{"formula": "Pd7CuAg4", "sg": "P-3m1", "xc": "r2SCAN", "interband ε2 (0.5 eV)": 52, "interband ε2 (0.75 eV)": 40, "interband ε2 (1 eV)": 30, "interband ε2 (1.25 eV)": 25, "interband ε2 (1.5 eV)": 21, "interband ε2 (2 eV)": 15}
{"formula": "thorium germanide ThGe2", "sg": "Cmcm", "xc": "r2SCAN", "interband ε2 (0.5 eV)": 65, "interband ε2 (0.75 eV)": 57, "interband ε2 (1 eV)": 35, "interband ε2 (1.25 eV)": 30, "interband ε2 (1.5 eV)": 22, "interband ε2 (2 eV)": 19}
{"formula": "La-Rh-Ga compound La3Rh4Ga2", "sg": "C2/m", "xc": "r2SCAN", "interband ε2 (0.5 eV)": 65, "interband ε2 (0.75 eV)": 39, "interband ε2 (1 eV)": 33, "interband ε2 (1.25 eV)": 29, "interband ε2 (1.5 eV)": 22, "interband ε2 (2 eV)": 19}
{"formula": "Mg-Rh-Pd-Au compound Mg4Rh2PdAu", "sg": "R-3m", "xc": "r2SCAN", "interband ε2 (3 eV)": 11, "interband ε2 (5 eV)": 4.1}
{"formula": "CrZn12", "sg": "I4/mmm", "xc": "r2SCAN", "interband ε2 (3 eV)": 18, "interband ε2 (5 eV)": 3.8}
{"formula": "Y3Co2Pd", "sg": "P4/mmm", "xc": "r2SCAN", "interband ε2 (0.5 eV)": 12, "interband ε2 (0.75 eV)": 12, "interband ε2 (1 eV)": 13, "interband ε2 (1.25 eV)": 15, "interband ε2 (1.5 eV)": 22, "interband ε2 (2 eV)": 17}
{"formula": "Cu-Au-Ga compound Cu5Au6Ga", "sg": "Immm", "xc": "r2SCAN", "interband ε2 (0.5 eV)": 60, "interband ε2 (0.75 eV)": 33, "interband ε2 (1 eV)": 13, "interband ε2 (1.25 eV)": 6.5, "interband ε2 (1.5 eV)": 3.9, "interband ε2 (2 eV)": 4.7}
{"formula": "Ti-Rh-Ga compound Ti3RhGa2", "sg": "P4/mmm", "xc": "r2SCAN", "interband ε2 (3 eV)": 18, "interband ε2 (5 eV)": 14}